First-principles data

According to r²SCAN+rVV10, Ti4NbTe8 in C2/m has an electrons per atom (filled shells, Te 5p) of 4.4 and a band centre from the Fermi level (filled shells, Te 5p) of -3.16 eV.